DFT results

## vacancy-ordered double perovskite Br6Cs2Pd (space group #225)
HSEsol results
calculated lowest direct bandgap: 1.70 eV
mass density: 4.71 g/cm3
formation energy with respect to competing phases: -33 meV/atom

## LiMgPtAs (space group F-43m)
r2SCAN results
mass density: 8.20 g/cm3
formation energy with respect to competing phases: 194 meV/atom
cohesive energy (E_coh): 3.59 eV atom⁻¹
N(EF): 0.126 per eV per atom

## AgK2NaTe2 (space group #115)
HSE06 results
calculated lowest direct bandgap: 2.07 eV

## Fe4ScSi2 (space group #58)
PBE results
formation energy per atom: -0.50 eV atom⁻¹

## BBaN3Sr2 (space group #99)
r2SCAN+rVV10 results
mass density: 4.70 g/cm3
formation energy with respect to competing phases: 5 meV/atom
cohesive energy (E_coh): 4.95 eV atom⁻¹

## BeLiN (space group #14)
PBE results
mass density: 2.06 g/cm3
formation energy with respect to competing phases: 47 meV/atom
cohesive energy (E_coh): 4.36 eV atom⁻¹

## cubic AgBr6Cs2Sb
HSEsol results
calculated lowest direct bandgap: 2.61 eV
calculated Eg^SOC: 1.36 eV
mass density: 4.74 g/cm3
formation energy with respect to competing phases: 3 meV/atom
observed: band gap = 1.64 eV (double perovskite, indirect)

## TiVAs (space group I4/mmm), temperature: 300
PET-MAD, anharmonic (SCPH), on a structure that the potential relaxed and DFT didn't results
lowest static phonon frequency in the supercell at 300 K (SCPH, machine-learned potential): 21 cm^-1
lowest static phonon frequency among unit-cell-doubling modes at 300 K from SCPH using a machine-learning interatomic potential: 25 cm^-1
lattice anharmonicity σ from SCPH calculations at 300 K with a machine-learned force field: 0.36
MLIP-based SCPH lattice vibrational free energy at 300 K: -1.3 meV/atom

## Cr3VO8 (space group Immm)
r2SCAN+U results
formation energy per atom: -2.19 eV atom⁻¹

## Cs2F6IrNa (space group #166)
HSE06 results
calculated lowest direct bandgap: 4.78 eV

## F6Fe2Sr (space group #15)
r2SCAN+U results
atomic volume: 14.8 Å^3/atom

## Tl3SnF5 (space group I4cm)
PBE results
mass density: 6.34 g/cm3
formation energy with respect to competing phases: 46 meV/atom
cohesive energy (E_coh): 3.55 eV atom⁻¹

## Al5NiTi3 (space group #74)
r2SCAN results
shear modulus of elasticity: 96 GPa
E: 230 GPa

## AgTcCl6 (space group Pc)
r2SCAN+rVV10 results
mass density: 3.78 g/cm3
cohesive energy (E_coh): 3.07 eV atom⁻¹
N(EF): 0.249 per eV per atom

## C3FeMn5 (space group #10)
r2SCAN results
maximum local magnetic moment: 2.56 μ_B
μ0M: 1.92 T
absolute DOS spin polarization at EF: 22 %
E(lowest non-FM order) − E(FM): 62 meV per magnetic atom

## KRh2As2 (space group I4/mmm)
r2SCAN+rVV10 results
atomic volume: 20.9 Å^3/atom